First-principles data

r²SCAN+rVV10 predicts that trigonal Bi2 In2 Se5 [P-3m1] has a volume of 27 Å³ per atom.
r²SCAN+rVV10 predicts that monoclinic Ca1 O1 S2 V1 [C2/m] has a volume of 16 Å³ per atom.
r²SCAN+rVV10 gives tetragonal Mo1 Sc2 [P4/nmm] a volume of 21 Å³ per atom.
r²SCAN gives hexagonal B1 Co3 Gd1 Zn1 [P6/mmm] a volume of 13 Å³ per atom.